crystal & symmetry & system & method & calculated Eg [eV] \\
\hline
Ag4WO5 & I4/m & -1% biaxial strain in the (001) plane & DFT-r2SCAN & 0.0 \\
C4 Mo1 Si2 Ta1 & P3m1 & ordered P3m1 structure with 10% unlike-atom pairs & optB88-vdW & 0.0 \\